cubic diamond (carbon), Mg-Be pair (Mg_C–Be_C), charge 0, spin 1, about C3v symmetry, nucleus: C with 4 C at 1.54 to 1.55 Å, 2.52 Å from the atom with the most spin, mean of 3 alike / HSE06 / principal ¹³C hyperfine value (smallest in size): 1.72 MHz / principal ¹³C hyperfine value (middle in size): 3.40 MHz / principal ¹³C hyperfine value (largest in size): 3.69 MHz / core-polarization part of the isotropic ¹³C hyperfine coupling: -0.83 MHz